First-principles data

H interstitial in amorphous In-Sn-O (In:Sn = 1:1), site mean, E_F set to the CBM, μ = ½E(H2) by HISS (remark: a learned potential made the glass; not checked against measurements) -> formation energy of the defect in the +1 charge state -0.97 eV, formation energy of the defect with charge -1 (non-hydride configurations excluded at charge -1) 1.31 eV
OH-terminated SiO2(101) (α-cristobalite, single silanols, 4.9 OH nm⁻²), etch step (*O)SiF3 + HCl(g) + NH3(g) → *OH + NH3(g) + SiClF3(g) (HCl breaking the last Si-O back bond, with NH3 as the proton's relay; once the site has reacted with 2 HF), lateral cell size: 1.63 nm² by HSE06-D3(BJ)//r2SCAN+rVV10 (remark: r2SCAN+rVV10 missed its lab check on barriers; a higher saddle may lie on the way; the saddle covers only a later part of the step) -> transition-state energy minus the sum of the isolated reactant energies -0.35 eV
the gas-phase ion-pair formation e⁻ + HfF4(NCMe) → HfF3(NCMe)⁺ + F⁻ + e⁻, NCMe: acetonitrile by CCSD(T)//ωB97X-D3(BJ) (remark: not checked against measurements) -> thermodynamic threshold energy at 0 K 9.13 eV
tetragonal (P42/nmc) ZrO2 with La on 6.25% of the cation sites and compensating vacancies on 1.56% of the O sites, clamped to the polar phase's (001) plane at -1% biaxial strain, in its own lowest orientation, one quasi-random Zr30La2O63 cell by LDA (remark: the same calculation in r2SCAN+rVV10 missed its lab check) -> energy relative to the polar orthorhombic Pca2_1 film -14.6 meV per formula unit
the reaction Co(tmeda)Cl2* → Co(CH3N(CH3)CH2CHN(CH3)CH3)Cl2* + H* on Si-terminated CoSi2(111) precovered with 5.4 CH3 per nm², 1.49 nm² cell, tmeda: tetramethylethylenediamine by r2SCAN+rVV10//rev-vdW-DF2 (remark: the same calculation in rev-vdW-DF2 missed its lab check on clean surfaces' barriers; the surface itself rearranges; any barrier to entering the layer is left out; only an estimate, as no saddle converged) -> transition-state energy relative to the gas-phase reactant -0.24 eV
amorphous Ga-Zn mixed oxide with a molar Ga-to-Zn ratio of 1:5, Zn atom (bonded to 4 O; 3.19 Å from the defect) at an O vacancy holding two H (charge 0; as two H on metals; the missing O was bonded to 1 Ga and 3 Zn; nearest metals Ga at 1.8 Å, Zn at 2.0 Å, Zn at 2.7 Å, Zn at 2.8 Å and Zn at 3.1 Å) by HSE06 on r2SCAN geometries (remark: such values missed their lab check; a learned potential made the glass) -> ⁶⁷Zn NQCC (C_Q) 16.6 MHz
amorphous In-Ga-Zn-O (In:Ga:Zn = 3:2:1), O atom (bonded to 2 In and 2 Ga; to 2 In and 1 Ga without the defect; 3.28 Å from the defect) at an O vacancy holding two H (charge 0; as two H on metals; the missing O was bonded to 2 In, 1 Ga and 1 Zn; nearest metals Zn at 1.7 Å, Ga at 2.0 Å, In at 2.8 Å, In at 2.8 Å and In at 3.2 Å) by LAK on r2SCAN geometries (remark: such values missed their lab check; a learned potential made the glass; includes a lasting rearrangement of the glass) -> ¹⁷O C_Q -1.74 MHz
gas-phase dissociation Co(NH2)(cod) → Co(NH2) + cod, cod: 1,5-cyclooctadiene by PBE0-D3(BJ)//ωB97X-D3(BJ) (remark: not checked against measurements) -> D_0 2.07 eV
amorphous Ga-Zn oxide (Ga:Zn = 1:2), O atom (neighbours Ga at 1.83 Å (which has 4 O), Ga at 1.95 Å (5 O), Zn at 2.14 Å (4 O), Zn at 2.37 Å (5 O); 2.97 Å from the defect) at an O vacancy (charge +2; the missing O was bonded to 2 Ga and 1 Zn; nearest metals Zn at 2.8 Å, Ga at 2.9 Å, Ga at 3.0 Å, Zn at 3.0 Å and Ga at 3.3 Å), 1 eV broadening, energy scale calibrated to ZnO's measured peak by r2SCAN with half a core hole (remark: such values missed their lab check; a learned potential made the glass; includes a lasting rearrangement of the glass) -> leading-edge position of the O K-edge XAS at σ_abs = 0.25 Mb 532.37 eV, intensity-weighted mean energy of the O K-edge absorption (528–548 eV) 538.83 eV, O K-edge NEXAFS peak position (1st of 3) 535.0 eV, energy position of oxygen K-edge XANES peak 2 of 3 541.5 eV, photon energy at the 3rd of 3 O K-edge absorption maxima 543.8 eV
(0001) surface of β-Si3N4 bearing 6.0 NH2 and 6.0 NH per square nanometer, gain peak (mostly the scissor of NH2 bonded to Si) in the infrared difference spectrum (after less before, reacting groups only, field normal to the surface, 20 cm-1 line width) of the step N-H* + SiMe3Cl → N-SiMe2Cl* + CH4, slab model with a cell area of 1.5 nm² by r2SCAN+rVV10 (remark: not checked against measurements; the product may have lower forms) -> increase in infrared intensity per cell (equivalent single line of the same height) 7.4 km/mol
aqueous GaCl2(H2O)-NHGa(OH)2(H2O) + OH⁻ reaction (Ga–N cleavage, GaN cluster model), extra explicit H2O: 3, etchant: 1 mol/L, reaction type: hydrolysis by ωB97M-V/SMD//B3LYP-D4 (remark: this method missed its lab check; the metal has fewer neighbors than in many solids, so may react far more easily than its film; the metal may hold too few waters; ωB97M-V's barriers on metals are below measured ones; forms with a further bridge, which can be much lower, were left out) -> in vacuo electronic energy contribution to the free energy of activation at 25 °C 70.2 kJ mol⁻¹, solvation contribution to the Gibbs free energy of activation (implicit solvent, 25 °C) -12.5 kJ mol⁻¹, ZPE part of the Gibbs barrier (25 °C) -2.3 kJ mol⁻¹, thermal enthalpy contribution to the Gibbs free energy of activation at 25 °C -3.0 kJ mol⁻¹, −TΔS contribution to ΔG‡ at 25 °C 6.7 kJ mol⁻¹
aluminum nitride (AlN), Fe in an interstitial position, charge q = 0, 2S = 2 by r2SCAN + T-matrix (remark: not checked against measurements; leaves out scattering by the defect's spin or reorientation) -> ν_res, lowest resonant scattering frequency of phonons, sharp or broad, from phase shifts 4.0 THz
amorphous In-Ga oxide (In:Ga = 1:1), Ga atom (bonded to 5 O at 1.84 to 2.00 Å), defect-free, quenched sample 5 by r2SCAN with semicore states (remark: such values missed their lab check; a learned potential made the glass) -> ⁷¹Ga quadrupole coupling C_Q (eQV_zz/h) 8.3 MHz
cubic zinc sulfide, Ag atom occupying a Zn lattice site by DD-RSH-CAM -> nearest-neighbour Ag–S distance, charge state +1 2.42 angstrom, magnitude of the Ag displacement from its lattice site for defect charge +1 0.05 angstrom, nearest-neighbour Ag–S distance, charge state 0 2.44 angstrom, magnitude of the Ag displacement from its lattice site for defect charge 0 0.00 angstrom, nearest-neighbour Ag–S distance, charge state -1 2.44 angstrom, magnitude of the Ag displacement from its lattice site for defect charge -1 0.07 angstrom
Ca-doped rocksalt AlN with 12.5% cation substitution and charge-compensating vacancies on 4.17% of the nitrogen sites, σ = 0, single SQS configuration, Al42Ca6N46 by r2SCAN+rVV10 -> mean q_B(Al) 2.52 e, mean q_B(Ca) 1.39 e, mean q_B(N) -2.48 e
the gas-phase protolysis BBr3 + CH3CH(CH3)OH → BBr2OCH(CH3)2 + HBr by transition-state theory with Eckart tunneling on PW6B95-D3(BJ)//ωB97X-D3(BJ) (remark: the same calculation in ωB97M-V missed its lab check on rates) -> log10 k at 100 °C (high-pressure limit, k in cm³ molecule⁻¹ s⁻¹) -15.9, log10 k at 200 °C (high-pressure limit, k in cm³ molecule⁻¹ s⁻¹) -15.8, log10 k at 300 °C (high-pressure limit, k in cm³ molecule⁻¹ s⁻¹) -15.7, log10 k at 400 °C (high-pressure limit, k in cm³ molecule⁻¹ s⁻¹) -15.6
amorphous In-Ga-Zn-O (In:Ga:Zn = 2:1:2), O atom (neighbours Ga at 1.85 Å (which has 4 O), Zn at 2.04 Å (4 O), In at 2.07 Å (5 O); 1.38 Å from the defect) at an O vacancy (charge +2; the missing O was bonded to 2 In and 1 Ga; nearest metals Ga at 2.0 Å, In at 2.4 Å, In at 2.4 Å, Zn at 3.1 Å and Ga at 3.3 Å), 1 eV line broadening, absolute energy scale set by the measured peak of ZnO by r2SCAN with half a core hole (remark: such values missed their lab check; a learned potential made the glass) -> leading-edge position of the O K-edge XAS at σ_abs = 0.25 Mb 531.50 eV, intensity-weighted mean energy of the O K-edge absorption (528–548 eV) 538.76 eV, O K-edge NEXAFS peak position (1st of 4) 534.3 eV, energy position of oxygen K-edge XANES peak 2 of 4 537.4 eV, photon energy at the 3rd of 4 O K-edge absorption maxima 540.0 eV, 4th peak energy in O K-XANES (of 4 peaks) 542.4 eV
Si at the Σ7 (321)[-111] STGB of bcc W, solute at the W site with the most free volume, 1 atom per 0.94 nm² by r²SCAN (remark: this method missed its lab check) -> segregation energy relative to a substitutional site in bulk W (negative = favorable segregation) -0.22 eV
a C dangling bond (backed by three C, a C on a Si site of the top layer) with added NH2 near the interface of SiO2 on the polar faces of 4H-SiC (model 4), 1.1 Å into the 4H-SiC from interface 1, the Si face, (0001), of 4H-SiC against SiO2 by r²SCAN (remark: one site in one model; the site was built around H, so may be tight; a lower structure may be missing; the defect moves or rebonds away from this site; its depth differs with its charge; not checked against measurements) -> NH2 binding energy (positive = bound) vs. the free radical, charge state +1 before and after 2.50 eV, binding energy (positive if bound) relative to a free NH2 radical (Fermi level at the VBM of 4H-SiC) 2.50 eV
SiHF2(SiH3) + S(O)2(OH)(OOH) → H2SO4 + SiF2(OH)(SiH3) (in water), purely implicit solvation in pure water, undissociated molecules at 1 M by ωB97M-V/C-PCM//B3LYP-D4 (remark: checked against only a few measurements) -> Gibbs free energy change for the reaction at 25 °C -474.1 kJ mol⁻¹
reactant complex of the gas-phase oxidative addition Cu(acac) + HI → CuH(acac)I, singlet; acac: acetylacetonate by ωB97X-D3(BJ) -> molar entropy at 298 K and 1 bar referenced to the isolated reactants -122.2 J/(mol K), sum of Hirshfeld charges on the atoms of the first reactant -0.17 e
Al vacancy near the interface of SiO2 on the polar faces of Al0.25Ga0.75N, 5.8 Å into the Al0.25Ga0.75N from interface 1, the metal face, (0001), of Al0.25Ga0.75N against SiO2, at a site bonded to 4 N, Fermi level at the VBM of Al0.25Ga0.75N, against fcc Al by HSE (remark: one site in one model; the defect moves or rebonds away from this site; not converged with the cell's size; a hybrid's energy for a metal is a doubtful reference; not checked against measurements) -> formation energy, charge state +2 7.35 eV
Mo:MgZnO2 (Pmc2₁) at [Mo] = 6.6×10²⁰ cm⁻³, i.e. 3.12% of the Zn sites, ordered alloy, periodic array of neutral dopants, at the undoped r2SCAN lattice, site symmetry 1 by r²SCAN (remark: the same calculation in HSE06 missed its lab check; another form is close in energy, and other methods may prefer it) -> change in optical m* on switching on spin-orbit coupling for the pristine host in the rigid-band approximation (RBA) at the same n-type carrier density 0.0 %
magnesium oxide (MgO), Mn atom occupying a Mg lattice site, charge +2, spin 3/2, about Oh symmetry, nucleus: Mn with 6 O at 1.93 Å, part of the defect and with the most spin by DD-PBE0 on HSE06 geometries (remark: transition-metal guests' couplings missed their lab check; the orbital term is left out, and may be large) -> A_iso(⁵⁵Mn) -125 MHz, ⁵⁵Mn anisotropic hyperfine coupling b (A∥ = a + 2b) 0.00 MHz
ordered Hf0.5Zr0.5O2 (Pc), C atom occupying an O lattice site, at an O site coordinated by 1 Hf and 2 Zr (mean distance 2.11 Å), magnetic moment 1 μB in charge state +1 and 0 μB in charge state 0, metastable configuration in charge state +1 by HSE (remark: one charge is never the lowest (negative U); such values missed their lab check) -> E_rel (q = +1, from the q = 0 geometry) 1.12 eV, Huang-Rhys parameter for charge state +1, from the relaxed geometry of charge state 0 29, effective harmonic phonon energy of the q = +1 potential energy curve in the +1/0 configuration coordinate diagram 33 meV, E_rel (q = 0, from the q = +1 geometry) 1.05 eV, Huang-Rhys parameter for charge state 0, from the relaxed geometry of charge state +1 28, effective harmonic phonon energy of the q = 0 potential energy curve in the +1/0 configuration coordinate diagram 31 meV
the gas-phase ligand exchange TiHCl3 + SiH4 → TiH2Cl2 + SiH3Cl by ωB97X-D3(BJ) -> activation entropy ΔS‡ at 298 K and 1 bar for the singlet pathway from isolated reactants -150.2 J/(mol K), zero-point energy correction to the activation enthalpy from separated reactants (singlet pathway) 10.6 kJ mol⁻¹
4H-silicon carbide, Mg atom occupying a C lattice site, 4H structure, C(k) site, charge state 0, Mg off-site as in an interstitial–vacancy complex by r2SCAN + T-matrix (remark: not checked against measurements) -> ν_res, lowest resonant scattering frequency of phonons, sharp or broad, from phase shifts 6.0 THz
C2H4 on Hf/N-terminated HfN(100) by optB88-vdW//rev-vdW-DF2 (remark: the same calculation in rev-vdW-DF2 missed its lab check) -> adsorption energy E_ads (negative = bound) -1.14 eV, formation energy with CH4(g) and H2(g) as reference states 1.17 eV
gas-phase dissociation MoCl2(NCMe)2 → MoCl(NCMe)2 + Cl, NCMe: acetonitrile by r2SCAN-D4//ωB97X-D3(BJ) (remark: not checked against measurements) -> D_0 2.76 eV
Pca2₁ HfO2 with 6.25% Sn on the cation sites, (001) epitaxial film, biaxial strain of 0%, alloy modelled by one Hf30Sn2O64 SQS, spatially uniform switching via a tetragonal structure by r2SCAN+rVV10 -> transition-state volume per cation 33.28 Å^3, calculated band gap (at the transition state) 4.78 eV
intermediate of the gas-phase silylation Cu(dmap)2 + SiH2Cl2 → Cu(SiHCl2)(dmap) + Hdmap, doublet, whose only reacting bonds are the old Cu-O and the new H-O; Hdmap: 1-dimethylamino-2-propanol, dmap: 1-dimethylamino-2-propoxide by PBE0-D3(BJ)//ωB97X-D3(BJ) (remark: not checked against measurements) -> enthalpy relative to the separated reactants at 298 K 27.1 kJ mol⁻¹
surface step MoO2Br2* + Si* → MoO2Br* + SiBr* on the Si-terminated Mo3Si(110) surface carrying 17.7 preadsorbed Si per nm², periodic surface cell of 1.35 square nanometres by harmonic transition-state theory on RPBE//rev-vdW-DF2 (remark: the surface itself rearranges; the layer rearranges into a higher form than its reference, and a lower one may exist; the search may have missed a lower arrangement of the layer; a lower path, on which other bonds change too, may exist) -> log₁₀(k_−1/s⁻¹), reverse step, per site with θ = 1 for each reacting adsorbate, T = 300 °C -0.2